Simulation summary

With SCAN+rVV10, we obtain for Ga on the Si site (next to 1 Ge and 3 Si) in tetragonal ordered Ge0.4Si0.6 (I4_1, tetragonal) (1 in 24) (remark: doubtful: it includes the strain energy of another functional's geometry) a substitution energy of 0.6 eV.

Calculations on P on the N site in trigonal Hf6NO (P-31c, trigonal) (1 in 4) with r2SCAN (remark: doubtful) yield a substitution energy of 2.5 eV.

Calculations on Sb on the Te site in monoclinic Mg3Se2Te (Cc, monoclinic) (1 in 8) with HSE06 yield a substitution energy of 2.6 eV.

Calculations on Sn on the P site (site 2 of 2) in monoclinic ordered InP0.6As0.4 (C2/m, monoclinic) (1 in 9) with r2SCAN-L (remark: doubtful: it includes the strain energy of another functional's geometry) yield a substitution energy of 0.7 eV.

Calculations on S on the O site in cubic Ta4Li3KO12 (Im-3, cubic) (1 in 24) with PBEsol yield a substitution energy of 4.3 eV.

With r2SCAN, we obtain for Co on the Al site (next to 3 C) in rhombohedral Al6C3N2 (R-3m, rhombohedral) (1 in 18) a substitution energy of 2.8 eV.

With r2SCAN+SOC, we obtain for In on the Al site (site 1 of 3) in orthorhombic Al4Au3MgCa2 (C222, orthorhombic) (1 in 12) a substitution energy of 0.5 eV.

With r2SCAN+rVV10, we obtain for Au on the Al site (site 2 of 2) in D022 vanadium trialuminide (1 in 27) a substitution energy of 0.2 eV.

With r2SCAN+rVV10, we obtain for Cu on the Cd site (site 1 of 3) in trigonal ZnCd3Mg2S6 (P3m1, trigonal) (1 in 12) a substitution energy of 1.7 eV.

Calculations on Ti on the Ca site in orthorhombic Pt3IrCa2Si4 (C222, orthorhombic) (1 in 6) with HSE06 yield a substitution energy of 1.3 eV.

With r2SCAN, we obtain for Sc substituting for Rh in PdRhSe3 (R-3) (1 in 6) a substitution energy of -2.7 eV.

Calculations on Pt on the Ni site in orthorhombic Al3Cu2NiIr2 (Cmm2, orthorhombic) (1 in 4) with GAM (remark: doubtful: it includes the strain energy of another functional's geometry) yield a substitution energy of -0.1 eV.